Simulation summary

* cubic Laves phase Ir2Sc, Lu_Sc, substitution level 1/8: PET-OMAD-S (machine-learned potential) substitution energy 0.2 eV
* SiO2 (I41/amd), (100) surface, 7.0 Å film: HSE06@PBE computed bandgap energy 6.3 eV [measured: bulk SiO2 (amorphous, fused silica): band gap 9.0 eV (298 K)]
* FeBC (P63mc), (10-10) surface, 9.4 Å film: PET-OMat-S (machine-learned potential) (remark: doubtful: the cells may differ in a second way, such as a distortion that only some of them made, so their differences needn't come from the stated change) surface formation energy 1.8 J m⁻²
* GeSiO4 (P-421m), (100) surface, 6.5 Å film: revPBE+D3(BJ) E_vac − E_CBM 5.2 eV
* 2H-SnS2, nanosheet, 2-layer: PBE+D3(BJ) computed bandgap energy 1.5 eV [measured: SnS2 (P-3m1): band gap 2.27 eV (monolayer)]
* claudetite (As2O3), nanosheet, 1L: r2SCAN+rVV10 ionization potential (IP) 6.4 eV
* ordered Ga0.75Al0.25N(11-20) slab (P3m1), 8.0 Å slab: DFT (PBE) ionization potential (IP) 5.7 eV
* alpha-BeCl2 (Ibam), Be_i^×, in the beryllium-rich limit, using a cell of 30 atoms: r2SCAN+D3(BJ) ΔE_f 2.9 eV
* VGaC2(11-20) slab (R3m), 4.9 Å slab: DFT (PBEsol) surface formation energy 2.1 J m⁻²
* YSc4N5 (I4/m), (001) surface, 9.2 Å film: DFT (PBE) mean distance to the closest neighbouring atom 2.217 Å, extent of the slab's atomic coordinates along the surface normal 7.117 Å, shortest interatomic contact 2.187 Å
* InAgTe2(11-20) slab (R3m), 8.8 Å slab: revPBE (remark: doubtful: it includes the strain energy of another functional's geometry) surface formation energy 0.0 J m⁻²
* 2H-SiC (P63mc), (10-10) surface, 5.3 Å film, hydrogen-capped: PBEsol+D3 computed bandgap energy 3.3 eV [measured: bulk SiC (2H, P63mc): band gap 3.2 eV]
* tetradymite-type Sb2SeTe2, nanosheet, 1L: r2SCAN+D3(BJ) ionization potential (IP) 5.0 eV
* ordered W0.5Mo0.5(010) slab (Cmmm), 9.0 Å slab: optB88-vdW N(E) within ~0.2 eV of E_F 0.910 states/eV per atom
* SnW2NbS8 (P-6m2): LAK N(E) within ~0.4 eV of E_F 0.214 states/eV per atom
* ordered Hg0.5Cd0.5Se0.5Te0.375S0.125 (Imm2): DFT (PBE) volume 32 A^3/atom
* Ag4NaKS3 (Cm): DFT-LDA computed bandgap energy 0.0 eV
* ordered Hg0.5Zn0.5Te(11-20) slab (P3m1), 4.5 Å slab: SevenNet-l3i5 (machine-learned potential) surface formation energy 0.1 J m⁻²
* tetragonal HfO2, Sn_Hf, 1-in-8 doping, with +0.75% equibiaxial strain parallel to (001): DFT (PBEsol) computed largest gap near E_F 3.762 eV, computed energy separation between the highest filled and lowest empty states 3.762 eV [measured: undoped HfO2 (monoclinic, P21/c): band gap 5.7 eV]
* KO3Br (R3m), (11-20) surface, 6.0 Å film: PET-OMat-S (machine-learned potential) surface formation energy 0.1 J m⁻²
* CaLi2SiO4(100) slab (I-42m), 12.6 Å slab: r2SCAN meta-GGA (remark: doubtful: the cell may not be fully relaxed) ionization potential (IP) 7.2 eV
* GeSi2N4 (Cc), V_Ge^×, supercell of 28 atoms: DFT (PBE) (remark: doubtful) maximum atom-resolved spin moment 0.258 μ_B
* Zr4Sn3HfS16 (C2/m): PET-MAD-S 1.6+D3(BJ) (machine-learned potential) formation energy -1.4 eV per atom
* Al2InN3 (Cmc21): PBE+D3(BJ) (remark: doubtful: it includes the strain energy of another functional's geometry) formation energy -1.1 eV per atom